Simulation summary

RPBE on rescaled rev-vdW-DF2 geometries gives diffusion of subsurface C toward the Pd(111) surface (1.7 C atoms/nm², from the most stable subsurface site within 2.15 Å of the surface to the most stable surface site) an overall barrier (without zero-point energy) of 0.79 eV. HSE06 on r2SCAN+rVV10 geometries predicts that substitutional hydrogen at the O site in the 180° polarization domain wall lying on (100) in Pca2_1 HfO2 (with the tetragonal pattern reversed and the polar layers in register, charge +1, defect at (0.25, 0.75, 0.25) of the non-polar parent's cell, 3-fold O site, one defect per 51 Å² of wall, wall moving with oxygen crossing the cation plane) (remark: not checked against measurements) has a barrier for the same area of wall without the defect of 0.097 eV. ωB97M-V//ωB97X-D3(BJ) gives the exchange reaction IrCl3(g) + Si2H6(g) → IrHCl2(g) + SiH3SiH2Cl(g) (remark: not checked against measurements; strong spin-orbit coupling is left out) a reaction enthalpy at 298 K of -115.5 kJ/mol, a Gibbs energy of reaction at 100 °C and 1 bar of -120.9 kJ/mol, a Gibbs energy of reaction at 200 °C and 1 bar of -122.4 kJ/mol, a Gibbs energy of reaction at 300 °C and 1 bar of -123.9 kJ/mol and a Gibbs energy of reaction at 400 °C and 1 bar of -125.4 kJ/mol. HSE06 on r2SCAN geometries gives an O atom (bonded to 2 In, 1 Ga and 1 Zn; 2.77 Å from the defect) at interstitial H (charge -1; as a hydroxyl; nearest metals In at 2.5 Å, In at 2.6 Å, Zn at 2.6 Å, Zn at 2.8 Å and In at 2.9 Å) in amorphous In-Ga-Zn oxide (In:Ga:Zn = 1:1:2) (remark: such values missed their lab check; a learned potential made the glass; metals trap two of the electrons, and in HSE06 such forms are almost never as stable as charge +1; the sign means little, as η is near 1) a quadrupole coupling C_Q of ¹⁷O of 2.90 MHz. DD-r2SCAN predicts that interstitial H next to interstitial O in InGaZnO4 (P2/m) (with its cations ordered, net spin 1 μB at charge 0 and 0 μB at charge -1) (remark: one charge is never the lowest (negative U)) has a transition level above valence band (0/-1) of 1.98 eV and a transition level below conduction band (0/-1) of 2.10 eV. HSE gives chlorine in an interstitial position in zinc-blende boron monophosphide (remark: a lower state may be missing; this method missed its lab check) a highest stable charge of 1 e. HSE06 on r2SCAN+rVV10 geometries gives wurtzite Ga0.75Sc0.25N with Gd on 16.7% of the cation sites (stress-free, one quasi-random Ga28Sc12Gd8N48 cell, uniform polarization reversal through the layered hexagonal structure) (remark: 4f levels left out) a calculated band gap (at the transition state) of 2.32 eV. rev-vdW-DF2 gives SiH2OC(CH3)(CHC(CH3)(O))/Ni(111) (remark: some starts fell apart, so it may be short-lived) a net Bader charge on the adsorbate of -0.31 e, a work function change on adsorption (one adsorbate per 0.85 nm²) of -0.86 eV and a highest harmonic wavenumber of the adsorbate of 3062 cm-1. LAK on r2SCAN geometries predicts that an O atom (bonded to 2 In and 1 Zn; to 2 In and 2 Zn without the defect; 2.82 Å from the defect) at an O vacancy holding one H (charge -1; as H on metal; the missing O was bonded to 2 Ga and 1 Zn; nearest metals Zn at 1.7 Å, Ga at 1.8 Å, Ga at 2.6 Å, Zn at 2.9 Å and In at 3.2 Å) in amorphous In-Ga-Zn oxide (In:Ga:Zn = 2:1:2) (remark: such values missed their lab check; a learned potential made the glass; it may ionize in a larger cell; metals trap two of the electrons, and in HSE06 such forms are almost never as stable as charge +1; includes a lasting rearrangement of the glass; the sign means little, as η is near 1) has a quadrupole coupling C_Q of ¹⁷O of -3.25 MHz. r2SCAN+rVV10//rev-vdW-DF2 predicts that the dissociation of adsorbed MoOCl4 into adsorbed MoCl4 and O on H-precovered Mo(110) (5.3 H atoms per nm²) (supercell area of 1.12 nm²) (remark: the same calculation in rev-vdW-DF2 missed its lab check on clean surfaces' barriers; an adsorbed state may be short-lived; it may split as it lands; the saddle has no imaginary mode on a rigid slab) has an activation barrier from the adsorbed reactant of 0.00 eV. r2SCAN-D4/SMD//B3LYP-D4 with 12 explicit outer waters predicts that [Y(H2O)8]³⁺(aq) + F⁻(aq) ⇌ [YF(H2O)7]²⁺(aq) + H2O (remark: the same calculation in ωB97M-V/SMD missed its lab check; the method's mean absolute error on like measurements is 1.9 log units) has a log10 of the binding constant at 25 °C of 4.6. r2SCAN on r2SCAN+rVV10 geometries predicts that the reaction Si-O + H2 → Si-H + H-O of one molecule with one Si-O bond in carbon-doped oxide (SiCOH) with one CH3 for every three Si (amorphous Si30C10O55H30 model) (mean value for 3 representative bonds) (remark: the same calculation in r2SCAN+rVV10 missed its lab check on reaction energies; the glass is a bond-switching model) has a reaction energy (from the free gas and the empty glass, negative if favourable) of 1.49 eV. transition-state theory on r2SCAN+rVV10 predicts that the reaction [C4H9S]* + MoCl5 → Cl* + [C4H9S]MoCl4 at a full inhibitor layer of butanethiol (bound by BuSH + OH* → C4H9S* + H2O; 4.1 per nm²), less one molecule per cell, on amorphous MoO3 slab with a surface OH density of 4.1 per nm², modeling the native oxide on molybdenum (lateral cell area 1.46 nm², under 10 Pa of gas) (remark: not checked against measurements; a structure isn't fully relaxed; one patch of a glass that a learned potential made; other bonds change too; with estimated vibrations) has a log10 of the net rate per site in s⁻¹, ignoring competing reactions (250 °C) of 0.3, a log10 of the net rate per site in s⁻¹, ignoring competing reactions (400 °C) of 0.0 and a log10 of the net rate per site in s⁻¹, ignoring competing reactions (550 °C) of -0.1. a collision-limit estimate on ωB97M(2)//PBE0-D3(BJ) predicts that the gas-phase reaction ReF4 → ReF3 + F (remark: not checked against measurements) has a log10 of an upper bound on the high-pressure rate constant in s⁻¹ (200 °C) of -32.7, a log10 of an upper bound on the high-pressure rate constant in s⁻¹ (300 °C) of -24.0 and a log10 of an upper bound on the high-pressure rate constant in s⁻¹ (400 °C) of -17.9. scalar-relativistic r2SCAN gives an isolated system of one neutral nickel atom and one neutral bismuth atom (for the lowest-energy unrestricted determinant found) an expectation value of S² (0.8 Å apart) of 0.76, an expectation value of S² (0.9 Å apart) of 0.76, an expectation value of S² (1 Å apart) of 0.76, an expectation value of S² (1.1 Å apart) of 0.76, an expectation value of S² (1.2 Å apart) of 0.76 and an expectation value of S² (1.3 Å apart) of 3.76. LAK on r2SCAN geometries predicts that an O atom (bonded to 2 Ga and 1 Zn; 2.42 Å from the defect) at an O vacancy holding two H (charge 0; as two H on metals; the missing O was bonded to 1 Ga and 3 Zn; nearest metals Zn at 1.6 Å, Ga at 1.9 Å, Zn at 1.9 Å, Zn at 3.0 Å and Zn at 3.2 Å) in gallium zinc oxide (amorphous, 1 Ga per 2 Zn) (remark: such values missed their lab check; a learned potential made the glass) has a quadrupole coupling C_Q of ¹⁷O of -4.31 MHz. ωB97M-V/SMD//B3LYP-D4 with no outer waters gives Bi(C2H3N3)(OH)(H2O)4²⁺ (aq) (pentagonal pyramidal, singlet, ligand bound by 1 ring N, protonated at ring N; ligand, in any protonation state: 1,2,4-triazole) a HOMO energy of -10.704 eV, a LUMO energy (may be a diffuse state) of 0.553 eV, a continuum solvation energy of -860.5 kJ/mol and a dipole moment (about the center of mass) of 8.51 D. r2SCAN+rVV10 gives HfCl4 adsorbed on hexagonal La2O3(0001) surface with a hydroxyl density of 10.0 OH/nm² (surface cell area 1.20 nm²) (remark: includes a rearrangement of the surface; the slab has a lower form; the surface has many forms, and lower ones may exist) a change in the cell's dipole moment on adsorption (positive if its positive end points outward) of -1.36 e Å, a zero-point correction to the adsorption energy of 0.11 eV and a harmonic entropy of adsorption (250 °C, 1 bar) of -212 J/(mol K). r2SCAN+rVV10 predicts that a free-standing (-111) film of 5 cation layers cut from monoclinic (P21/c) ZrO2 (with 3 NH3 taken up on each face per 44 Å² cell) (remark: not checked against measurements) has a surface energy (mean of both faces, relative to the crystal and free NH3 at 0 K) of 0.28 J/m², an energy relative to the bulk monoclinic (P21/c) phase and free NH3 at 0 K of 76.6 meV per cation and an energy change from the bare film (per NH3 taken up, negative if favorable) of -1.003 eV. r2SCAN+rVV10//rev-vdW-DF2 gives NH2* dissociation to NH* and H* on C54-phase TiSi2(131) with mixed Si/Ti termination (indexed with a < b < c) (remark: not checked against measurements) a reaction energy (each species adsorbed separately) of -0.41 eV. HSE06 (relaxed in HSE06) gives molecular O2 at an interstitial site in a-In-Ga-O (In:Ga atomic ratio 1:2) (mean over sites beside voids) (remark: a learned potential made the glass; not checked against measurements, and a related check on crystals missed) an effective correlation energy U of 0.32 eV. HISS gives O at an interstitial site in amorphous Ga-Zn oxide (Ga:Zn = 2:1 at. ratio) (site hosting a peroxo group at defect charge 0, one O having Ga neighbors at 1.86 and 1.92 Å, its partner Ga at 2.04 Å and Zn at 2.11 Å) (remark: a learned potential made the glass; not checked against measurements, and a related check on crystals missed; a single hole may be bound too weakly; one site in one model; a lower form of another sort isn't counted) a transition level below conduction band (0/-1) of 1.73 eV, a transition level below conduction band (-1/-2) of 2.67 eV, a transition level above valence band (0/-1) of 1.97 eV and a transition level above valence band (-1/-2) of 1.03 eV. PBE0-D3(BJ) on r2SCAN+rVV10 geometries gives the reaction Si-O + HF → Si-F + H-O of one molecule with one Si-O bond in a-Si4O5N2 (minimum over the sampled bonds of this type) (remark: barely checked against measurements; a learned potential made the glass; probably about 0.2 eV too low, to judge by coupled cluster on molecules) a transition-state energy (relative to the free gas and the empty glass) of 0.25 eV. r2SCAN+rVV10 gives a freestanding anatase (I41/amd) TiO2 (101) slab with 4 cation layers (both in-plane lattice parameters strained by +2%, bare faces) (remark: not checked against measurements) an effective coordination number in cation layer 1 (counted from the surface, mean of both faces) of 5.0 and an effective coordination number in cation layer 2 (counted from the surface, mean of both faces) of 5.9.